Calculated properties

When C$_4$Br$_6$ (C2/m, monoclinic) is calculated with MACE-MPA-0+D3(BJ) (machine-learned potential) (remark: doubtful: it relaxed to a cell whose proportions differ from the given one's by over 8%), the G$_{VRH}$ is 2.82 GPa, the polycrystalline Young's modulus (Hill) is 7.38 GPa and the polycrystalline Poisson's ratio ν (Hill average) is 0.308.
We ran PET-OMat-S (machine-learned potential) on Ca8Sn3GeP8 (P1) and found that its G$_{VRH}$ is 20.86 GPa, its polycrystalline Young's modulus (Hill) is 53.19 GPa, its polycrystalline Poisson's ratio ν (Hill average) is 0.275, its longitudinal sound speed in the polycrystalline material is 4.593 km/s, its transverse acoustic velocity v$_T$ in polycrystalline form is 2.559 km/s and its Debye temperature (elastic) is 286.4 K.
When CrAl (P4/nmm, tetragonal) is calculated with MACE-MPA-0 (machine-learned potential), the G$_{VRH}$ is 75.39 GPa, the polycrystalline Young's modulus (Hill) is 191.1 GPa, the elastic constant C$_{11}$ is 256.0 GPa, the elastic constant C$_{12}$ is 94.12 GPa, the elastic constant C$_{13}$ is 95.12 GPa and the elastic constant C$_{33}$ is 172.8 GPa.
We ran MACE-MPA-0 (machine-learned potential) on Ru3Ag2Co2 (C2/m) and found that its G$_{VRH}$ is 67.44 GPa, its polycrystalline Young's modulus (Hill) is 177.4 GPa, its polycrystalline Poisson's ratio ν (Hill average) is 0.315, its longitudinal sound speed in the polycrystalline material is 4.857 km/s, its transverse acoustic velocity v$_T$ in polycrystalline form is 2.523 km/s and its Debye temperature (elastic) is 346.7 K.
We ran PET-OMat-S (machine-learned potential) on CaHfCl6 (R-3) and found that its G$_{VRH}$ is 10.71 GPa, its polycrystalline Young's modulus (Hill) is 25.11 GPa, its elastic constant C$_{11}$ is 24.42 GPa, its elastic constant C$_{12}$ is 0.27 GPa, its elastic constant C$_{13}$ is 10.03 GPa and its elastic constant C$_{33}$ is 31.56 GPa.
When BaAlTe$_2$F (P4/mmm, tetragonal) (lattice parameters set to BaScTe$_2$F values) is calculated with PET-MAD-S 1.6 (machine-learned potential), the G$_{VRH}$ is 25.84 GPa, the polycrystalline Young's modulus (Hill) is 61.78 GPa, the elastic constant C$_{11}$ is 62.42 GPa, the elastic constant C$_{12}$ is 24.01 GPa, the elastic constant C$_{13}$ is 16.22 GPa and the elastic constant C$_{33}$ is 66.86 GPa.
When FrKAlAgCl$_6$ (F$\bar{4}$3m, cubic) is calculated with PET-MAD-S 1.6 (machine-learned potential), the G$_{VRH}$ is 15.22 GPa, the polycrystalline Young's modulus (Hill) is 39.40 GPa, the elastic constant C$_{11}$ is 54.27 GPa, the elastic constant C$_{12}$ is 20.84 GPa, the elastic constant C$_{44}$ is 14.29 GPa and the polycrystalline Poisson's ratio ν (Hill average) is 0.295.
When Cs$_2$Ag$_2$HfSe$_4$ (C222, orthorhombic) is calculated with GGA-PBEsol, the G$_{VRH}$ is 13.99 GPa, the polycrystalline Young's modulus (Hill) is 35.25 GPa, the polycrystalline Poisson's ratio ν (Hill average) is 0.260, the longitudinal sound speed in the polycrystalline material is 2.701 km/s and the transverse acoustic velocity v$_T$ in polycrystalline form is 1.538 km/s.